First-principles data

## Fe17Rb13O32 (space group No. 82)
r2SCAN+U results
density ρ: 4.11 g/cm³
decomposition energy (negative if stable): 50 meV per atom

## ZnAg2Sb (space group No. 164)
r2SCAN+rVV10 results
formation energy per atom: 0.01 eV atom⁻¹

## Cu5Te2F (space group No. 164)
r2SCAN+rVV10 results
magnetization M: 0.00 μB per atom

## MnRh3Sb4 (space group P-31m)
r2SCAN+rVV10 results
formation energy per atom: -0.45 eV atom⁻¹

## W4VSi3 (space group No. 140)
DFT (r2SCAN) results
cell volume per atom: 13.9 A^3/atom

## Ir2SnBa4O12 (space group No. 166)
DFT (r2SCAN) results
formation energy per atom: -2.04 eV atom⁻¹

## Zr3Nb2Sn2Si (space group Ima2)
DFT (r2SCAN) results
formation energy per atom: -0.60 eV atom⁻¹

## TiLa2O5 (space group No. 14)
r2SCAN+U results
density ρ: 6.48 g/cm³
experiment: TiLa2O5 (Pnma): density = 5500 kg/m³

## PtSnO6C (space group No. 31)
r2SCAN+rVV10 results
magnetization M: 0.00 μB per atom

## (116)-oriented FeNb2 surface (space group No. 139)
DFT (PBEsol) results
work function φ: 3.95 eV

## Pb4Mn19As10 (space group No. 164)
DFT (r2SCAN) results
G: 28 GPa
modulus of elasticity: 72 GPa

## (111)-oriented IrMn22B6 surface (space group No. 225)
DFT (r2SCAN) results
surface energy per unit area: 1.95 J/m^2

## RhCo4 (space group No. 87)
DFT (r2SCAN) results
cell volume per atom: 11.6 A^3/atom

## InBiTeSe (space group No. 166)
r2SCAN with spin-orbit coupling results
r²SCAN bandgap E_g with SOC: 0.00 eV

## Ir2TiO6 (space group No. 31)
DFT (r2SCAN) results
magnetization M: 0.00 μB per atom

## TcAlLaO5 (space group No. 15)
DFT (r2SCAN) results
cell volume per atom: 12.8 A^3/atom